gaseous AlCl2, name: aluminium dichloride by binary-encounter-Bethe (BEB) theory on Hartree-Fock orbitals with an ωB97M-V threshold (remark: not checked against measurements) => total electron-impact ionization cross section at 10 eV 0.189 Å², total electron-impact ionization cross section at 12 eV 0.471 Å², total electron-impact ionization cross section at 15 eV 1.55 Å², total electron-impact ionization cross section at 20 eV 3.98 Å², total electron-impact ionization cross section at 30 eV 6.89 Å², total electron-impact ionization cross section at 50 eV 8.95 Å²
H2O adsorbed on bare Ti(0001), coverage 0.84 per nm², intact by r2SCAN+rVV10 (remark: the slab's magnetism is unchecked; the slab's magnetism is probably much exaggerated; at best metastable, as a reacted form is lower in r2SCAN+rVV10) => shortest adsorbate–surface O–Ti distance 2.21 Å, largest change in O-H bond length on adsorption 0.009 Å
gas-phase monomerization of [ZnCl2]2 by ωB97M-V//ωB97X-D3(BJ) (remark: not checked against measurements) => bond strength (BDE, 0 K) 0.89 eV
rutile TiO2 with 1 Al for Ti and 1 Ta for Ti in 8 formula units, lowest arrangement found, (110) film at 0% biaxial strain, space group Cm by r2SCAN+rVV10 (remark: not checked against measurements; for one orientation of the dopants) => effective co-ordination number of aluminum 6, maximum Al displacement from the ideal position 0.01 Å, ⟨Ta–X⟩ bond length 1.975 Å, minimum Ta bond distance d_min 1.954 Å, effective co-ordination number of tantalum 6, maximum Ta displacement from the ideal position 0.04 Å
α-PbO2-type TiO2 co-doped with 1 In on Ti sites and 1 Cl on O sites in 8 formula units, lowest arrangement found, stress-free by r2SCAN+rVV10 (remark: this method missed its lab check; these methods wrongly put other TiO2 phases below rutile; the α-PbO2-type cell's phonons weren't tested) => relative energy (rutile = 0) 25.1 meV per formula unit
wurtzite AlN co-doped with Mg (16.7% of cation sites) and Hf (16.7% of cation sites), (0001) film at +1% biaxial strain, one quasi-random Al32Mg8Hf8N48 cell by LDA (remark: not checked against measurements) => a-axis lattice parameter 3.251 Å, unit-cell edge c 4.922 Å
AlN(10-10) slab whose top Al atoms each carry one NH2 and whose top N atoms each carry one H, reaction N-AlMe(OiPr)* + N → N-AlMe(OCMe2)* + NH (hydrogen abstraction by a radical; following N-H* + AlMe2(OiPr) → N-AlMe(OiPr)* + CH4; the grafted Al is bonded to one N and one NH2 of the surface), 0.93 nm² cell by HSE06-D3(BJ)//r2SCAN+rVV10 (remark: not checked against measurements; no other adsorption site was searched) => adsorption energy prior to reaction (negative values indicate binding) -0.09 eV
cubic Sn2Ir (Fm-3m, No. 225), r2SCAN structure by HSE06 + Boltzmann transport with a constant mean free path (remark: not checked against measurements) => transverse Lorentz-force magnetoresistance Δρ/ρ (mean over three axes, B × MFP = 100 T nm) 1.2 %, transverse Lorentz-force magnetoresistance Δρ/ρ (mean over three axes, B × MFP = 1000 T nm) 21 %, longitudinal orbital MR ratio [ρ(B) − ρ(0)]/ρ(0) at Bℓ = 100 T nm, three-axis mean 0.96 %, longitudinal orbital MR ratio [ρ(B) − ρ(0)]/ρ(0) at Bℓ = 1000 T nm, three-axis mean 18 %
reaction Zn(C2H5)(acac)* → Zn(acac)* + C2H5* on Ni(111), acac: acetylacetonate by harmonic transition-state theory on rev-vdW-DF2 (remark: this method missed its lab check on barriers; no saddle, as the path falls straight to the products) => log10 of the forward rate coefficient in s⁻¹ at 200 °C 8.3, log10 of the forward rate coefficient in s⁻¹ at 300 °C 9.0, log10 of the forward rate coefficient in s⁻¹ at 400 °C 9.4, 300 °C reverse rate constant per site at unit coverages, log10(k/s⁻¹) 6.8, log10 γ at 300 °C, γ = reaction probability per gas-surface collision 0.0
water attack on cluster-modeled SiCN (Si(NH2)3-CH2SiH3) with Si-C bond rupture in aqueous solution, 3 further explicit waters, in pure water, associative path by r2SCAN-D4/SMD//B3LYP-D4 (remark: this method missed its lab check) => Gibbs energy ΔG of the post-reactive complex relative to the reactants at infinite separation (25 °C) -111.4 kJ mol⁻¹
gaseous Al(allyl)3, name: tris(allyl)aluminium by PBE0-D3(BJ)//ωB97X-D3(BJ) (remark: not checked against measurements) => vertical ionization energy 7.81 eV, adiabatic IP (cation undergoes rearrangement) 7.50 eV, adiabatic electron affinity (AEA) for forming the rearranged anion 0.38 eV, VDE of the rearranged anion 1.35 eV
(Zn, Si) co-doped layered hexagonal GaN with 12.5% Zn and 12.5% Si on the cation sites, layers held flat, stress-free, one quasi-random Ga36Zn6Si6N48 cell by r2SCAN+rVV10 => ECN(Ga) 3.6, mean interatomic distance from Ga to its bonded neighbors 1.941 Å, ECN(Si) 4.0, mean interatomic distance from Si to its bonded neighbors 1.819 Å, ECN(Zn) 3.6, mean interatomic distance from Zn to its bonded neighbors 2.002 Å
gas-phase dissociative electron attachment e⁻ + CHF2CF2CH2F → CH2FCF2⁻ (as loosely held pieces) + CHF2, parent molecule: 1,1,2,2,3-pentafluoropropane by r2SCAN-D4//ωB97X-D3(BJ) (remark: not checked against measurements) => thermodynamic threshold (T = 0 K) 1.56 eV
monoclinic Al7GaN8 (Cm, No. 8), titanium substituting for gallium (TiGa), an ordered alloy by HSE06 (remark: this method missed its lab check on levels) => emission linewidth at 300 K for hole capture by the 0 charge state 0.66 eV
amorphous In-Ga-Zn oxide (In:Ga:Zn = 10:1:1), O atom (neighbours Ga at 1.88 Å (which has 4 O), In at 2.14 Å (5 O), In at 2.40 Å (6 O)), defect-free, quenched sample 4 by r2SCAN ΔSCF (remark: not checked against measurements; a learned potential made the glass) => O 1s binding energy relative to the average for oxygen in the defect-free film 0.15 eV
HfCo3B2 (P6/mmm), r2SCAN structure by LAK (remark: the lattice has imaginary phonons at 295 K in one or more functionals) => specific Sharvin conductance, (0001) plane 0.942 ×10¹⁵ S/m², specific Sharvin conductance, (10-10) plane 0.367 ×10¹⁵ S/m², specific Sharvin conductance, (11-20) plane 0.367 ×10¹⁵ S/m², specific Sharvin conductance, (10-11) plane 0.827 ×10¹⁵ S/m²